First-principles data

Compound	Space group	Method	G-modulus [GPa]	Tensile modulus [GPa]
tetragonal spinel zinc manganite	-	r2SCAN+U	64	169
orthorhombic YZr4N6 (yttrium zirconium nitride)	#63	DFT (PBEsol)	127	319
triclinic Sn7Ge16RuO48	#1	r2SCAN meta-GGA	50	123
monoclinic OsSbTe	#14	r2SCAN meta-GGA	90	220
orthorhombic Ba2PtO3 (barium platinum oxide)	#44	r2SCAN meta-GGA	46	120
orthorhombic intermetallic Fe2Co5Al	#55	r2SCAN meta-GGA	74	195
tetragonal intermetallic Ni2Pt3	#139	r2SCAN meta-GGA	99	261
orthorhombic CaGe (calcium germanide)	#63	r2SCAN+rVV10	39	94
arsenopyrite-type FeAsSe	-	r2SCAN meta-GGA	112	263
rhombohedral CdInPSe	#160	r2SCAN+rVV10	24	63
tetragonal MgAl2GeN4	#121	r2SCAN meta-GGA	109	275
Ag8In7TcTe8Se8	C2	r2SCAN+rVV10	13	35
tetragonal Zn5Se4S	#119	r2SCAN meta-GGA	31	81
tetragonal Li7O2BrCl2	#139	r2SCAN meta-GGA	32	78
cubic intermetallic Ta3In	#225	r2SCAN meta-GGA	31	88
tetragonal intermetallic Th4Pd15Tl	#123	r2SCAN meta-GGA	57	151
monoclinic Sn5Se7 (tin selenide)	#12	r2SCAN meta-GGA	16	40
KLaTe4	P4/nbm	r2SCAN meta-GGA	16	39
orthorhombic Ti3CSe	#63	r2SCAN meta-GGA	91	227
tetragonal Co2ZnSi (cobalt zinc silicide)	#123	DFT (PBEsol)	94	246
rhombohedral Ga2Ti5N3 (gallium titanium nitride)	#166	r2SCAN meta-GGA	123	301
monoclinic Sr4PI5	#12	r2SCAN+rVV10	12	30
rhombohedral Sr3Ir2O9 (strontium iridium oxide)	#167	r2SCAN meta-GGA	20	55
trigonal CuAl35As36 (copper aluminum arsenide)	#164	r2SCAN meta-GGA	36	96
orthorhombic Mn2FeB2 (manganese iron boride)	#65	r2SCAN meta-GGA	147	358
tetragonal Ba2Cu2CoO2S2	#139	r2SCAN meta-GGA	43	110
spinel mercury chromite	-	r2SCAN+rVV10	49	135
triclinic Ge8Te7S	#2	r2SCAN+D4	14	35
orthorhombic CdSiAsP	#24	r2SCAN+D4	38	99
rhombohedral sodium hexafluorobismuthate	#148	r2SCAN+rVV10	11	29
hexagonal intermetallic CaAgPb	#187	r2SCAN meta-GGA	28	70
orthorhombic intermetallic GdCu3Al2	#65	r2SCAN meta-GGA	65	164